With r²SCAN, we obtain for Ca2Pd2Zn in #71 (+1.8% shear, axes [010] and [100]) a density of states within about 0.2 eV of the Fermi energy of 0.396 states/eV per atom, a ΔE vs. the undeformed cell of 0.731 meV atom⁻¹ and a τ_shear of 0.651 GPa. With GGA-PBEsol, we obtain for Al5PAs3Sb in Imm2 a lowest optical-branch frequency at the BZ center (negative for an imaginary mode) of 57.95 1/cm. Calculations on Ni4AgSn2Sb in I4/mmm (on the lattice of Ni4InSn2Sb) with HSE06 (remark: doubtful: the k-mesh, or the interpolation on it, may be too coarse) yield a density of states within about 0.2 eV of the Fermi energy of 0.452 states/eV per atom. With LDA, we obtain for B5AlN4P2 in #146 (biaxially strained by -1% in the (0001) plane) an effective mass of electrons of 0.72 mₑ.